First-principles data

formula, space group, case, theory, theoretical band gap [eV]
ordered KBr₀.₅Cl₀.₅, "R3m, rhombohedral", -, HSEsol, 5.47
PtPdTe₄, "P-3m1, trigonal", -, DFT-HSE06, 0.00
MnKO₂, "Pmn2₁, orthorhombic", -, DFT-PBEsol, 1.51
Ga₂BaSe₄, "Cccm, orthorhombic", -, DFT-HSE06, 2.81
Si₄BC₄S, "P3m1, trigonal", start: r²SCAN, GW (G0W0 from r2SCAN), 2.32
Rb2Pt2Pb, Ibam, -, DFT-HSE06, 0.00
BiCaRbF₆, "P-6, hexagonal", -, DFT-r2SCAN, 6.02
AlPS4, P-42c, -, DFT-HSE06, 3.40